When WYCaNaO₆ (P2₁, no. 4) is calculated with DFT (r2SCAN), the energy of formation is -3.0 eV per atom.

We ran r2SCAN+rVV10 on SnCdCu₂Se₂S₂ (C2, no. 5) and found that its energy of formation is -0.5 eV per atom.

When InAlSe2 (I4/mcm) is calculated with DFT (r2SCAN), the energy of formation is -0.8 eV per atom.

We ran r2SCAN+rVV10 on ZnIn2SnSb4 (I-42m) and found that its energy of formation is -0.1 eV per atom.

When Nb2CAs MAX phase (P63/mmc) is calculated with r2SCAN+rVV10, the energy of formation is -0.8 eV per atom.

We ran r2SCAN+rVV10 on NaCd4O5 (Immm) and found that its energy of formation is -1.3 eV per atom.

When Mn4FeGe (C2/m) (no spin) is calculated with DFT (r2SCAN), the energy of formation is 0.5 eV per atom.

When Bi₂Nd₃Se (P3̄m1, no. 164) is calculated with r2SCAN+rVV10, the energy of formation is -1.5 eV per atom.

We ran DFT (r2SCAN) on YAl2Si2 (P-3m1) and found that its energy of formation is -0.4 eV per atom.

When HgGa4P4Se (R3m) is calculated with DFT (r2SCAN), the energy of formation is -0.4 eV per atom.

When Ni₉Mn₂Nb (P4/mmm, no. 123) is calculated with DFT (r2SCAN), the energy of formation is -0.2 eV per atom.

We ran hybrid DFT (HSE06) on ordered Mg₀.₅Cd₀.₅S (P4̄m2, no. 115) and found that its energy of formation is -1.2 eV per atom.